Compound	Symmetry	System	Method	Remark	Highest optical phonon frequency at Γ [cm-1]	experiment
rhombohedral CsBrI<sub>2</sub>	R-3m, No. 166	-	vdW-DF-cx	without LO-TO splitting	146	-
AgPb2Br5	C2/c	at 2 GPa	GGA-PBEsol	without LO-TO splitting	152	-
cubic Cs<sub>2</sub>SrCdCl<sub>6</sub>	Fm-3m, No. 225	+1.6% biaxial strain in the (110) plane, other dimensions held	GGA-PBEsol	without LO-TO splitting	268	-
rhombohedral ordered Mg<sub>0.2</sub>Hg<sub>0.2</sub>Zn<sub>0.6</sub>Se	R3m, No. 160	-	PET-MAD-S 1.6 (machine-learned potential)	without LO-TO splitting	323	-
rhombohedral NiTe	R-3m, No. 166	+2% uniaxial strain along [1-100], other dimensions held	rVV10	without LO-TO splitting	227	-
orthorhombic PtAsTe	Pmn2<sub>1</sub>, No. 31	-	GGA-PBEsol	without LO-TO splitting	228	-
trigonal SrPbSO<sub>6</sub>	P312, No. 149	-	HSE	without LO-TO splitting	748	-
Ge4SSeTe2	R3m	-	rev-vdW-DF2	without LO-TO splitting	224	-
hexagonal IrPdGe	P-62m, No. 189	-	GGA-PBEsol	without LO-TO splitting	271	-
tetragonal Pd<sub>2</sub>RhAl	P4/mmm, No. 123	-	PET-OMat-S (machine-learned potential)	without LO-TO splitting	244	-
tetragonal Ge	P4<sub>3</sub>2<sub>1</sub>2, No. 96	+1.5% biaxial strain in the (001) plane	GGA-PBEsol	without LO-TO splitting	274	unstrained Ge (diamond, Fd-3m): highest zone-centre phonon 300.7 cm⁻¹ (single crystal, 298 K, Raman scattering)
orthorhombic ScGe	Cmcm, No. 63	+1.5% shear strain between [001] and [100]	r²SCAN	without LO-TO splitting	269	-
AlTaO4	C2/c	-	r²SCAN	doubtful; without LO-TO splitting	836	-
CdRh2In	Fm-3m	-	MACE-MPA-0 (machine-learned potential)	without LO-TO splitting	165	-
orthorhombic In<sub>2</sub>S	Cmcm, No. 63	-	HSE	without LO-TO splitting	153	-
hexagonal Ti<sub>2</sub>SiN	P6<sub>3</sub>/mmc, No. 194	-	GGA-PBEsol	without LO-TO splitting	605	-
orthorhombic CoCuAu<sub>8</sub>	Cmmm, No. 65	-	r²SCAN	not the ground state; without LO-TO splitting	201	-
AgCd2GaTe4	I-42m	-0.5% biaxial strain in the (001) plane	r²SCAN	without LO-TO splitting	195	-
trigonal InGeAlTe<sub>3</sub>	P3m1, No. 156	-	SevenNet-0 (machine-learned potential)	without LO-TO splitting	229	-
orthorhombic HgBe<sub>3</sub>Te<sub>4</sub>	Amm2, No. 38	-	GGA-PBEsol	without LO-TO splitting	480	-
orthorhombic Ba<sub>2</sub>PtO<sub>4</sub>	Pbam, No. 55	-	vdW-DF-cx	without LO-TO splitting	551	-
orthorhombic Sr<sub>2</sub>CuO<sub>3</sub>	Immm, No. 71	-	r²SCAN	without LO-TO splitting	523	-
monoclinic Mn<sub>4</sub>ZnSSeTe<sub>3</sub>	Cm, No. 8	-	r²SCAN	not the ground state; without LO-TO splitting	284	-
rhombohedral CaY<sub>2</sub>SnO<sub>6</sub>	R3, No. 146	+4.5% biaxial strain in the (10-10) plane, other dimensions held	MACE-MPA-0 (machine-learned potential)	without LO-TO splitting	514	-